Calculated properties

With transition-state theory on r2SCAN+rVV10, we obtain for the reaction Ru(cymene)(chd·H)* + H2 → RuH(cymene)* + chd·H2 on hydroxylated monoclinic ZrO2(-111), with 4.5 bridging OH per nm², carrying the product of O-H* + Ru(cymene)(chd) → O-Ru(cymene)(chd·H)* (10 Pa gas pressure, 1.33 nm² cell) (remark: not checked against measurements; a lower path may exist) a common logarithm of the net per-site reaction rate in s⁻¹ at 150 °C, competition from other reactions ignored of -9.6, a common logarithm of the net per-site reaction rate in s⁻¹ at 250 °C, competition from other reactions ignored of -6.2, a common logarithm of the net per-site reaction rate in s⁻¹ at 350 °C, competition from other reactions ignored of -4.0 and a common logarithm of the net per-site reaction rate in s⁻¹ at 450 °C, competition from other reactions ignored of -2.5.

With transition-state theory on optB88-vdW//r2SCAN+rVV10, we obtain for the reaction C3H7O* + H2 → iPrOH + H* at a full inhibitor layer of isopropanol (bound by iPrOH → C3H7O* + ½ H2; 4.0 per nm²) on clean (110) facet of W (10 Pa gas pressure, 1.48 nm² cell) (remark: r2SCAN+rVV10 missed its lab check on layers' densities and losses; a barrierless path may exist; a higher saddle may lie on the way; the loss may only thin the layer) a common logarithm of the net per-site reaction rate in s⁻¹ at 150 °C, competition from other reactions ignored of -7.4, a common logarithm of the net per-site reaction rate in s⁻¹ at 250 °C, competition from other reactions ignored of -3.3, a common logarithm of the net per-site reaction rate in s⁻¹ at 350 °C, competition from other reactions ignored of -1.5 and a common logarithm of the net per-site reaction rate in s⁻¹ at 450 °C, competition from other reactions ignored of -0.9.

Calculations on the reaction [C2H5O]* + RuCp2 → C5H5* + [C2H5O]Ru(C5H5) (RuCp2 = bis(cyclopentadienyl)ruthenium) at a full inhibitor layer of ethanol (bound by EtOH → C2H5O* + ½ H2; 5.7 per nm²), less one molecule per cell, on clean (0001) facet of Ru (10 Pa gas pressure, 1.57 nm² cell) with transition-state theory on optB88-vdW//r2SCAN+rVV10 (remark: not checked against measurements; a lower path may exist; an inhibitor lifts off the surface, over an unknown barrier; from a constrained structure, not a true saddle; the separated products may be too high; with estimated vibrations) yield a common logarithm of the net per-site reaction rate in s⁻¹ at 150 °C, competition from other reactions ignored of -14.7 and a common logarithm of the net per-site reaction rate in s⁻¹ at 250 °C, competition from other reactions ignored of -12.0.

Calculations on the reaction MoOCl4 → MoOCl3* + Cl* on aminated monoclinic HfO2(001), with 3.8 bridging NH2 and 3.8 bridging OH per nm² (1.06 nm² cell, gas at 10 Pa) with transition-state theory on optB88-vdW//r2SCAN+rVV10 (remark: r2SCAN+rVV10 missed its lab check on sticking probabilities; the product can fall back, so it assumes a further step that takes 1 s; the saddle may be that of another motion; the slab has a lower form) yield a common logarithm of the net per-site reaction rate in s⁻¹ at 150 °C, competition from other reactions ignored of 2.4, a common logarithm of the net per-site reaction rate in s⁻¹ at 250 °C, competition from other reactions ignored of -0.7, a common logarithm of the net per-site reaction rate in s⁻¹ at 350 °C, competition from other reactions ignored of -2.9 and a common logarithm of the net per-site reaction rate in s⁻¹ at 450 °C, competition from other reactions ignored of -4.4.